First-principles data

SnPO3F (space group No. 14) was studied in r²SCAN and r²SCAN+rVV10, where its electronic dielectric constant equals 3.11, its lattice contribution to the static dielectric constant equals 5.28, its refr. index equals 1.76, its optical anisotropy Δn equals 0.067, its sub-bandgap reflectance equals 0.076 and its αel equals 8.57 Å³ per formula unit.
Ti3O3N2 (space group No. 8) was studied in r²SCAN, where its frequency of the strongest Raman-active phonon equals 201 cm^-1, its integrated intensity of the strongest Raman line as a percentage of the total equals 12, its scattering efficiency of the strongest Raman line equals 1500 ×10⁻⁹ per cm per sr, its Raman efficiency (total) equals 13000 ×10⁻⁹ per cm per sr and its Tr(ε∞)/3 equals 7.68.
Holes in MgBe2Te3 (space group Cc) was studied in r²SCAN + SOC, where its Seebeck coefficient at 600 K and a carrier concentration of 1e+18 cm⁻³ equals 571 μV/K, its Seebeck coefficient at 600 K and a carrier concentration of 1e+19 cm⁻³ equals 375 μV/K, its Seebeck coefficient at 600 K and a carrier concentration of 1e+20 cm⁻³ equals 193 μV/K and its Seebeck coefficient at 600 K and a carrier concentration of 1e+21 cm⁻³ equals 66 μV/K.
Ti3Sn7O20 (space group No. 65) (at 300 K) was studied in r²SCAN, where its third-order force as a percentage of the second-order force for classical thermal displacements equals 14, its 4ph percentage of the scattering rate of heat-carrying modes equals 4 and its percentage contribution of tunneling to thermal conductivity equals 5.
La3InO6 (space group No. 36) (at 300 K) was studied in r²SCAN, where its lattice contribution to the thermal conductivity equals 3.2 W/(m K), its lattice contribution to thermal conductivity in the isotopically pure limit equals 3.2 W/(m K), its lattice thermal conductivity including grain-boundary scattering (100 nm grains) equals 2.2 W/(m K), its thermal diffusivity of the lattice equals 1.5 mm²/s, its constant-volume heat capacity equals 2.13 MJ/(m³ K) and its anharmonic phonon line width in % of frequency (heat-capacity-weighted average) equals 2.7.
α-quartz GeO2 (space group P3121) (at 600 K) was studied in r²SCAN, where its lattice contribution to the thermal conductivity equals 3.1 W/(m K), its lattice contribution to thermal conductivity in the isotopically pure limit equals 3.1 W/(m K), its lattice thermal conductivity including grain-boundary scattering (100 nm grains) equals 2.6 W/(m K), its thermal diffusivity of the lattice equals 1.2 mm²/s, its constant-volume heat capacity equals 2.71 MJ/(m³ K) and its anharmonic phonon line width in % of frequency (heat-capacity-weighted average) equals 3.9.
Within HSE06 + SOC, CB electrons in SrV2O2F8 (space group No. 12) (remark: The electrons are so heavy that they may hop rather than move in bands, which the calculation assumes) is found to have a maximum PF/τ at 300 K of 5.7 ×10¹⁰ W/(m K² s), a maximum PF/τ at 600 K of 4.3 ×10¹⁰ W/(m K² s) and a maximum PF/τ at 900 K of 3.1 ×10¹⁰ W/(m K² s).
In6TeO12 (space group No. 148) was studied in r²SCAN, where its frequency of the highest polar LO mode equals 699 cm^-1.